Computed values

DFT (PBEsol) gives diffusion of the pair of substitutional P and a vacancy on Si sites along the (110) twin boundary in MnP-type NiSi (remark: not checked against measurements) a point-defect segregation energy from bulk NiSi (negative if exothermic) of -0.77 eV.